DFT results

With r2SCAN+rVV10, we obtain for a Ti atom (in C9H24N3Ti; bonded to 3 N, and to O of the surface) of the adsorbed product of the step O-H* + Ti(NEtMe)4 → O-Ti(NEtMe)3* + HNEtMe on hydroxylated (001) surface of anatase TiO₂ with 4.7 terminal OH groups per nm² (coverage 0.78 per nm²) (remark: the real surface's full reconstruction is left out; the product may have lower forms) a bonded Ti–N distance of 1.88 Å, a Ti–O bond length to the surface of 1.97 Å and a vertical distance above the highest heavy atom of the adsorbate-free surface of 2.0 Å.